Simulation summary

With PET-MAD (a learned potential), we obtain for O adsorbed on monolayer Pt on Ir(111) after exposure to 1000 L of O2 at 450 K an adsorption energy E_ads of the final O adatoms of -1.02 eV and an adsorption energy averaged over all adsorbed O atoms of -1.41 eV.